the reaction SiCl4* → SiCl3* + Cl* on Si-terminated IrSi(011) (axes b < a < c) precovered with 19.1 Ir per nm², 1.57 nm² cell / RPBE//rev-vdW-DF2 (remark: it binds differently on the clean surface) / transition-state destabilization relative to the clean surface, both energies referenced to the gas (positive = less stable) -0.55 eV
reaction [ScCl(H2O)5]²⁺ ⇌ [ScCl(OH)(H2O)4]⁺ + H⁺ in aqueous solution / ωB97M-V/SMD//B3LYP-D4 with 12 explicit outer waters plus a DLPNO-CCSD(T) correction found without them (remark: the same calculation in ωB97M-V/SMD missed its lab check; the method's mean absolute error on like measurements is 1.9 log units) / acid ionization constant (pK_a) at 25 °C 4.3
(0001) surface of β-Si3N4 covered with NH2 (6.0 nm⁻²) and NH (6.0 nm⁻²), reaction N-H* + Ti(OEt)4 → N-Ti(OEt)3* + EtOH (first ligand exchange), cell area 1.50 nm² / r2SCAN+rVV10 (remark: not checked against measurements) / initial-state adsorption energy ΔE_ads (negative if energetically favourable) -1.12 eV / final-state energy with the by-product desorbed, referenced to the isolated reactants 0.08 eV / ΔE_rxn (separated reactants → separated products, best site found) -0.03 eV / E(adsorbed products before desorption) − E(separated reactants) -0.60 eV / E_des of the gas-phase product 0.68 eV
SiF4 on clean GaAs(110), molecular adsorption, coverage 0.74 nm⁻² / rev-vdW-DF2//r2SCAN+rVV10 (remark: the same calculation in r2SCAN+rVV10 missed its lab check) / E_ad (negative values indicate attraction to the surface) -0.26 eV
a-In–Ga–Zn–O with cation ratio In:Ga:Zn = 3:2:1, O atom (neighbours Ga at 1.91 Å (which has 5 O), In at 2.10 Å (6 O), In at 2.18 Å (6 O), In at 2.20 Å (6 O)), pristine, quenched model 5, 1 eV broadening, energies calibrated against the measured ZnO peak / r2SCAN with half a core hole (remark: such values missed their lab check; a learned potential made the glass) / O K-edge absorption onset at a cross section of 0.25 Mb 532.11 eV / normalized first moment of the O K-edge XAS spectrum over 528–548 eV 539.32 eV / photon energy of the 1st of 3 absorption maxima at the oxygen K edge 534.1 eV / energy position of oxygen K-edge XANES peak 2 of 3 538.9 eV / O K-edge XANES peak position (peak 3 of 3) 542.3 eV
TS for inward diffusion of Cl at Ti(0001), 1.9 Cl atoms per nm², between the lowest-energy surface and subsurface (depth ≤ 2.15 Å) sites / rev-vdW-DF2 (remark: magnetic, but relaxed without spin) / Cl vibrational frequency (lower of two transverse modes, frozen lattice) 219 1/cm / higher of the two Cl vibrational frequencies perpendicular to the path (host atoms fixed) 342 1/cm
Mo(C6H6)2 on clean RuO2(110), molecular adsorption, coverage 0.85 nm⁻² / rev-vdW-DF2 (remark: the same calculation in r2SCAN+rVV10 missed its lab check; partly dissociated, with a bond stretched by over 18%; at best metastable, as a reacted form is lower in r2SCAN+rVV10) / E_ad (negative values indicate attraction to the surface) -2.55 eV
TaN [P-62m], gold diffusing interstitially / PBEsol on r2SCAN geometries (remark: not checked against measurements) / migration energy along [001] 3.23 eV / upper bound on the barrier to 3D long-range migration, E_m 3.70 eV / relative energy of the true interstitial configuration, referenced to the most stable configuration with the atom on a host site 0.77 eV / interstitial migration energy E_m along a path that never takes a substitutional site 2.93 eV
ordered AlSb0.5As0.5 [P-4m2], hydrogen-for-arsenic substitution (H_As), alloy with an ordered atomic arrangement / G0W0@r2SCAN + r2SCAN+rVV10 relaxation energies (remark: spin-orbit coupling matters here, and is left out; a lower state may be missing; not converged with the cell's size; not checked against measurements) / (2+/0) level relative to the valence band maximum 0.44 eV
α-Al2O3, zirconium-hafnium pair (Zr_Al–Hf_Al), charge -1, spin 1/2, about C1 symmetry, nucleus: Zr with 6 O at 2.08 to 2.23 Å, part of the defect and with the most spin / DFT-HSE06 / spin density integrated over the atom's Voronoi cell 0.381 electrons / N_s↑ − N_s↓ in the atom's PAW sphere 0.027 electrons / local p-channel spin population (PAW-sphere projection) 0.002 electrons / d-orbital spin population in the atom's PAW sphere 0.263 electrons / f-orbital spin population in the atom's PAW sphere 0.002 electrons
fragmentation of surface-bound AlH(CH3)2 into AlH(CH3) and CH3 adsorbates on Al-terminated RuAl(100) after preadsorption of 5.6 × 10¹⁴ Cl atoms/cm², supercell area of 1.07 nm² / RPBE//rev-vdW-DF2 (remark: this method puts whole depositions too far uphill; the search may have missed a lower arrangement of the layer) / ΔE_r (each adsorbed species calculated separately) -0.08 eV
an O vacancy near the interface of Al2O3 on In-terminated InP(001), 0.1 Å into the amorphous Al2O3 from interface 1, the upper cation-terminated (001) face of InP against Al2O3, total charge 0, reaction: the O vacancy + H2 → 2 H on its cations / DFT-r2SCAN (remark: one path at one site in one model; not checked against measurements) / initial-state energy relative to the isolated neutral site and gas-phase H2 0.74 eV / transition-state energy relative to the isolated neutral site and gas-phase H2 1.64 eV
bilayer of α-In2Se3-type In2S3 (fourfold side up) on α-In2Se3-type In2S3 (fourfold side down) sliding from AbBcA BaCcB to AbBcA CbAaC stacking, under +4% biaxial strain, stacking listed bottom to top, anions in uppercase / r2SCAN+rVV10 (remark: this method missed its lab check) / width of a shear stacking boundary according to the Frenkel-Kontorova model 2.84 nm
a-In–Ga–Zn–O with cation ratio In:Ga:Zn = 1:1:4, O atom (neighbours Zn at 1.94 Å (which has 4 O), Zn at 2.02 Å (4 O), Zn at 2.13 Å (3 O), In at 2.15 Å (5 O); 2.59 Å from the defect) at an O vacancy (charge 0; the missing O was bonded to 1 In and 3 Zn; nearest metals Zn at 1.5 Å, Zn at 1.6 Å, Zn at 1.6 Å, In at 2.4 Å and Zn at 3.6 Å) / r2SCAN ΔSCF (remark: not checked against measurements; a learned potential made the glass) / O 1s core-level binding energy shift relative to the O average in the defect-free film 0.01 eV
clean Ir(111) surface, C atom (in C5H7O2; bonded to H and 2 C, and to Ir of the surface) of the adsorbed product of the step Cu(acac)2 → Cu(acac)* + acac*, surface coverage 0.98 nm⁻² / r2SCAN ΔSCF on r2SCAN+rVV10 geometries (remark: its lab check passed, but had no case like this; the product may have lower forms) / C 1s BE (vs. E_F, one-point calibration to experiment) 284.20 eV
Si2H6 adsorbed on chlorinated monoclinic HfO2(-111), with 2.3 terminal Cl and 6.9 bridging Cl per nm², coverage 0.76 per nm², intact / r2SCAN+rVV10 / shortest nonbonded distance from Si of the adsorbed species to Cl of the substrate surface 3.69 Å / largest change in Si-Si bond length on adsorption 0.003 Å / maximum adsorption-induced Si–H bond length change 0.002 Å
perovskite (SrTiO3)_8 containing 6 Sr-site Ca and 6 Ti-site Hf, single SQS, zero stress, space group P1, pseudocubic axes with a ≤ b ≤ c / DFT-PBEsol (remark: not checked against measurements; the perovskite cell's tilts and polarity may come from its cation order; the cell is polar, so this may be a frozen ferroelectric's response; omits the quantum motion that keeps real SrTiO3 non-polar; includes local shifts around the defects) / ionic polarization P_ion (nominal charges) 8.0 μC/cm2
anatase TiO2:Sc,V (1 Sc and 1 V at Ti sites, 16-formula-unit cell), most stable of the configurations tested, unstressed / DFT (LDA) (remark: the same calculation in r2SCAN+rVV10 missed its lab check; these methods wrongly put other TiO2 phases below rutile) / total energy with respect to the rutile phase -21.6 meV per formula unit
reaction Ru(EtCp)(dmpd)* → Ru(dmpd)* + (EtCp)* on Ru(0001) precovered with 7.5 NH per nm², 1.59 nm² cell, dmpd: 2,4-dimethylpentadienyl / harmonic transition-state theory on r2SCAN+rVV10//rev-vdW-DF2 (remark: the same calculation in rev-vdW-DF2 missed its lab check on clean surfaces' barriers; the layer has a lower arrangement that the search missed; DFT didn't follow the whole path; may be too fast, as any rise to the separated fragments isn't counted) / log10(k_1/s⁻¹), forward step, T = 200 °C -4.1 / log10(k_1/s⁻¹), forward step, T = 300 °C -0.9 / log10(k_1/s⁻¹), forward step, T = 400 °C 1.4 / log10 γ (reaction probability per gas-phase collision with the surface, no blocking by the layer, 300 °C) -9.2
Ta4N3 [I4/mmm], hydrogen diffusing interstitially, in the (001) plane, along the overall fastest direction, excluding tunneling, 1 bar H2 atmosphere, hypothetical dilute solution without compound formation / PBEsol + harmonic transition-state theory on rescaled r2SCAN geometries and vibrations (remark: not checked against measurements; beyond the dilute limit, so only a formal value) / log10 permeability in atoms/(m·s) at 100 °C -18.4 / log10 permeability in atoms/(m·s) at 400 °C -1.4 / log10 permeability in atoms/(m·s) at 800 °C 6.4
quartz (SiO2) [P3_221], cadmium-for-silicon substitution (Cd_Si), charge -1, spin 1/2, about C1 symmetry, nucleus: Si with 4 O at 1.60 to 1.66 Å, 1.66 Å from the atom with the most spin / r2SCAN on HSE06 geometries / spin density integrated over the atom's Voronoi cell -0.007 electrons
amorphous In-Ga oxide (In:Ga = 1:2), metal with a share of the trapped electrons at an O vacancy (charge 0) / r2SCAN ΔSCF (remark: not checked against measurements; a learned potential made the glass; some sites may ionize in a larger cell; some sites include a lasting rearrangement of the glass) / In 3d core-level shift (CLS) averaged over the 5 sites with 5 O as bonded neighbours and referenced to the mean In binding energy in the defect-free film -0.31 eV
Si2CN4 [Aea2], niobium-for-silicon substitution (Nb_Si), for atomic reservoirs at Δμ(Nb) = -2.85 eV and Δμ(Si) = -2.98 eV, zero being the pure element / r2SCAN with HSE06 band edges (remark: the host itself is unstable; the chemical potentials are unsure; not converged with the cell's size; not checked against measurements) / formation energy at the VBM for charge state +1 -0.56 eV / formation energy at the VBM for charge state 0 2.22 eV / formation energy at the VBM for charge state -1 6.34 eV / formation energy at the VBM for charge state -2 11.28 eV / defect formation energy with E_F halfway between the VBM and CBM 2.22 eV
dimerized Si(100) slab (2×1 reconstruction, one terminal H per dimer atom), band of the symmetric stretch of H bonded to two B (the lower in wavenumber of 2 such; one mode per cell) at the reacting site after the step Si-H* + B2H6 → Si-B2H5* + H2, 1.2 nm² surface cell / DFT-PBEsol (remark: not checked against measurements; the product may have lower forms) / IR band intensity per simulation cell (electric field along the surface normal) 0.0 km/mol